DFT results

- Ta-Mo compound Ta$_5$Mo$_2$ (space group C2/m), (0 0 1) slab, thickness t = 14.3 Å: r2SCAN+SOC (remark: doubtful: it includes the strain energy of another functional's geometry) surface formation energy 3.14 J/m^2